## orthorhombic intermetallic Ti2TaVMn in #42
r2SCAN meta-GGA results
remark: doubtful: the cell and its end members may not have kept one structure
ΔE_mix vs. I4/mmm Ti2V2Mn and I4/mmm Ti2Ta2Mn: -0.822 meV atom⁻¹